HISS predicts that a pair made of a substitutional Zn impurity at the Al site and H in an interstitial position in alpha-alumina (μ_tot(q = +2) = 2 μB, μ_tot(q = +1) = 1 μB) (remark: it has rearranged away from the named sites; one vibration describes it poorly; such barriers missed their lab check, and real ones can be far lower) has a hole capture barrier E_b (classical, CCD, initial charge state q = +1) of 0.13 eV.
r²SCAN predicts that a substitutional Cl impurity at the N site in wurtzite aluminum nitride (P6₃mc) (net magnetization 1 μB (q = +1), 0 μB (q = 0), metastable geometry for q = 0) (remark: such barriers missed their lab check, and real ones can be far lower) has a classical electron capture barrier at charge +1 from the configuration coordinate diagram of 0.14 eV and a ΔE_b for e⁻ capture (Marcus), initial charge state +1 of 0.14 eV.
DD-r²SCAN predicts that Au on Si's site next to interstitial Mn in diamond cubic Si (Fd-3m) (net spin 4 μB at charge 0 and 5 μB at charge -1) (remark: from an extrapolated curve; such barriers missed their lab check, and real ones can be far lower) has a hole capture barrier E_b (classical, CCD, initial charge state q = -1) of 1.51 eV.
DD-r²SCAN gives Ba on Hf's site next to interstitial H in monoclinic HfO2 (P21/c) (net spin 1 μB at charge -2 and 0 μB at charge -3) (remark: one charge is never the lowest (negative U); from an extrapolated curve; such barriers missed their lab check, and real ones can be far lower) a classical electron capture barrier at charge -2 from the configuration coordinate diagram of 0.23 eV.
DD-r²SCAN gives a substitutional Cu impurity at the Ti site in rutile titanium dioxide (μ_tot(q = +1) = 4 μB, μ_tot(q = 0) = 3 μB) (remark: the same atoms are lower as another defect; depends on the cell's size; the host also self-traps holes; from an extrapolated curve; such barriers missed their lab check, and real ones can be far lower) a hole capture barrier E_b (classical, CCD, initial charge state q = 0) of 0.11 eV and a Marcus barrier height for hole trapping at the defect with charge 0 of 0.10 eV.
r²SCAN predicts that N on O's site in monoclinic ZrO2 (P21/c) (on the O site with 3 Zr neighbours at a mean 2.09 Å, net spin 1 μB at charge 0 and 0 μB at charge -1, in a metastable form at charge -1) (remark: one charge is never the lowest (negative U); such barriers missed their lab check, and real ones can be far lower) has a classical electron capture barrier at charge 0 from the configuration coordinate diagram of 0.80 eV and a ΔE_b for e⁻ capture (Marcus), initial charge state 0 of 0.78 eV.
r²SCAN gives a substitutional Rh impurity at the Ga site in β-gallium oxide (Ga sublattice position coordinated by 6 O atoms, mean separation 2.00 Å, total spin magnetization 1 μB (charge state +1), 0 μB (charge state 0)) (remark: the host also self-traps holes; from an extrapolated curve; such barriers missed their lab check, and real ones can be far lower) a hole capture barrier E_b (classical, CCD, initial charge state q = 0) of 0.04 eV.
DD-r²SCAN predicts that a pair made of a missing O atom and a missing O atom in ordered Hf₀.₅Zr₀.₅O₂ (Pc) (O sites coordinated by 2 Hf + 1 Zr (mean bond 2.11 Å) and by 2 Hf + 2 Zr (mean bond 2.19 Å), magnetic moment 1 μB for q = -1 and 0 μB for q = -2, q = -1 in its metastable geometry) (remark: one charge is never the lowest (negative U); such barriers missed their lab check, and real ones can be far lower) has a classical electron capture barrier at charge -1 from the configuration coordinate diagram of 0.04 eV and a ΔE_b for e⁻ capture (Marcus), initial charge state -1 of 0.02 eV.
DD-r²SCAN predicts that a substitutional P impurity at the O site in zincite (zinc oxide) (net magnetization 0 μB (q = +3), 1 μB (q = +2), metastable geometry for q = +3) (remark: the same atoms are lower as another defect; a lower electronic state was found; it has rearranged away from the named sites; one charge is never the lowest (negative U); one vibration describes it poorly; from an extrapolated curve; such barriers missed their lab check, and real ones can be far lower) has a classical electron capture barrier at charge +3 from the configuration coordinate diagram of 0.42 eV, a ΔE_b for e⁻ capture (Marcus), initial charge state +3 of 0.15 eV and a Marcus barrier height for hole trapping at the defect with charge +2 of 0.00 eV.
HISS predicts that a missing Si atom in zircon (ZrSiO₄) (net magnetization 1 μB (q = -1), 0 μB (q = -2), metastable geometry for q = -1) (remark: one charge is never the lowest (negative U); from an extrapolated curve; such barriers missed their lab check, and real ones can be far lower) has a hole capture barrier E_b (classical, CCD, initial charge state q = -2) of 0.71 eV.
r²SCAN predicts that a pair made of a substitutional Zr impurity at the Si site and a missing O atom in α-quartz silica (P3₂21) (net magnetization 0 μB (q = +2), 1 μB (q = +1), metastable geometry for q = +2) (remark: one charge is never the lowest (negative U); one vibration describes it poorly; such barriers missed their lab check, and real ones can be far lower) has a hole capture barrier E_b (classical, CCD, initial charge state q = +1) of 0.23 eV.
HSE predicts that a substitutional Co impurity at the Sn site in tetragonal rutile tin dioxide (net magnetization 3 μB (q = 0), 4 μB (q = -1), metastable geometry for q = 0) (remark: a lower electronic state was found; such barriers missed their lab check, and real ones can be far lower) has a classical electron capture barrier at charge 0 from the configuration coordinate diagram of 0.22 eV, a ΔE_b for e⁻ capture (Marcus), initial charge state 0 of 0.39 eV and a Marcus barrier height for hole trapping at the defect with charge -1 of 0.00 eV.
HISS gives a missing Ge atom in rutile germanium dioxide (P4₂/mnm) (μ_tot(q = -2) = 2 μB, μ_tot(q = -3) = 1 μB) (remark: such barriers missed their lab check, and real ones can be far lower) a classical electron capture barrier at charge -2 from the configuration coordinate diagram of 0.12 eV, a ΔE_b for e⁻ capture (Marcus), initial charge state -2 of 0.14 eV and a Marcus barrier height for hole trapping at the defect with charge -3 of 0.11 eV.
DD-r²SCAN gives Mg on Ga's site next to Zn on Ga's site in wurtzite GaN (P63mc) (net spin 2 μB at charge 0 and 1 μB at charge -1) (remark: from an extrapolated curve; such barriers missed their lab check, and real ones can be far lower) a hole capture barrier E_b (classical, CCD, initial charge state q = -1) of 0.07 eV and a Marcus barrier height for hole trapping at the defect with charge -1 of 0.05 eV.
HISS gives a substitutional Cl impurity at the As site in ZB gallium arsenide (μ_tot(q = +1) = 1 μB, μ_tot(q = 0) = 0 μB) (remark: one charge is never the lowest (negative U); one vibration describes it poorly; from an extrapolated curve; such barriers missed their lab check, and real ones can be far lower) a hole capture barrier E_b (classical, CCD, initial charge state q = 0) of 0.02 eV.
DD-r²SCAN predicts that a pair made of O in an interstitial position and O in an interstitial position in beta-silicon nitride (net magnetization 0 μB (q = 0), 1 μB (q = -1), metastable geometry for q = 0) (remark: from an extrapolated curve; such barriers missed their lab check, and real ones can be far lower) has a hole capture barrier E_b (classical, CCD, initial charge state q = -1) of 0.18 eV.
r²SCAN gives a substitutional P impurity at the Si site in sinoite (disilicon dinitride oxide) (net magnetization 1 μB (q = -2), 0 μB (q = -3), metastable geometry for q = -2) (remark: it has rearranged away from the named sites; one charge is never the lowest (negative U); such barriers missed their lab check, and real ones can be far lower) a classical electron capture barrier at charge -2 from the configuration coordinate diagram of 0.05 eV and a ΔE_b for e⁻ capture (Marcus), initial charge state -2 of 0.05 eV.
HISS predicts that a pair made of a substitutional N impurity at the O site and H in an interstitial position in bixbyite indium oxide (net magnetization 1 μB (q = +3), 0 μB (q = +2), metastable geometry for q = +3) (remark: it has rearranged away from the named sites; one charge is never the lowest (negative U); the pair isn't bound at some charges; one vibration describes it poorly; such barriers missed their lab check, and real ones can be far lower) has a classical electron capture barrier at charge +3 from the configuration coordinate diagram of 0.20 eV and a ΔE_b for e⁻ capture (Marcus), initial charge state +3 of 0.17 eV.
DD-r²SCAN gives interstitial O in cubic Y2O3 (Ia-3) (net spin 1 μB at charge -1 and 0 μB at charge -2) (remark: one charge is never the lowest (negative U); such barriers missed their lab check, and real ones can be far lower) a classical electron capture barrier at charge -1 from the configuration coordinate diagram of 0.97 eV and a ΔE_b for e⁻ capture (Marcus), initial charge state -1 of 1.25 eV.
HISS predicts that a substitutional Pt impurity at the Ga site in 3C-gallium phosphide (μ_tot(q = -2) = 1 μB, μ_tot(q = -3) = 0 μB) (remark: such barriers missed their lab check, and real ones can be far lower) has a classical electron capture barrier at charge -2 from the configuration coordinate diagram of 0.00 eV and a ΔE_b for e⁻ capture (Marcus), initial charge state -2 of 0.00 eV.
HSE predicts that C on O's site in hexagonal La2O3 (P-3m1) (net spin 2 μB at charge +2 and 1 μB at charge +1) (remark: one charge is never the lowest (negative U); the host also self-traps holes; such barriers missed their lab check, and real ones can be far lower) has a hole capture barrier E_b (classical, CCD, initial charge state q = +1) of 1.15 eV and a Marcus barrier height for hole trapping at the defect with charge +1 of 0.93 eV.
HISS predicts that Re on Mg's site in MgO (Fm-3m) (net spin 1 μB at charge +4 and 2 μB at charge +3) (remark: an unsure charge correction; such barriers missed their lab check, and real ones can be far lower) has a hole capture barrier E_b (classical, CCD, initial charge state q = +3) of 0.08 eV and a Marcus barrier height for hole trapping at the defect with charge +3 of 0.08 eV.